* In3AsO7 [C2221]: r²SCAN formation energy per atom -1.69 eV/atom
* Zn2Si2As3P [C2, monoclinic]: HSE06+D3 V/N 20.2 Å³ per atom
* (010) ScTi2N3 surface [Immm, orthorhombic]: the study of adsorption in HSE06+D4 (starting from r2SCAN's structures) ΔE_Cl* (HSE06+D4) -2.08 eV
* Zr2RuAl3 [P6_3/mmc, hexagonal]: r²SCAN ρ_calc 5.90 g/cm^3, E_hull (compound itself excluded from the hull) 3 meV/atom, E_coh per atom 5.43 eV/atom, density of states at the Fermi level 0.58 per eV per atom